Calculations on diffusion of the pair of substitutional Mn and a vacancy on Si sites along the (114)[1-10] symmetric tilt grain boundary in C11b MoSi2 with RPBE (remark: not checked against measurements) yield a defect segregation energy, E_seg, from the MoSi2 bulk to the boundary (negative for attraction) of -3.63 eV. Calculations on diffusion of the pair of substitutional S and a vacancy on Si sites along the coincidence interface of tetragonal MoSi2(110) with Si-terminated 3C-SiC(111) (4:9 coincidence cell, rotation angle 0.1°, SiC strained by -2% and -2.3%) with r²SCAN (remark: this method missed its lab check; an idealized interface) yield a defect segregation energy, E_seg, from the MoSi2 bulk to the boundary (negative for attraction) of -2.12 eV.